First-principles data

When an O atom (in ClMoO2; bonded to Mo; one of 2 alike) of the adsorbed product of the step O-H* + MoO2Cl2 → O-MoO2Cl* + HCl on OH/H-terminated Ge(100)-(2×1) (one of each per dimer, all OH on the same side of the dimer row) (at a coverage of 0.78/nm²) is calculated with r2SCAN ΔSCF on r2SCAN+rVV10 geometries (remark: not checked against measurements; the product may have lower forms), the O 1s CLS in the initial-state approximation, relative to O bonded to Mo in isolated MoO2Cl2 molecules is -1.24 eV.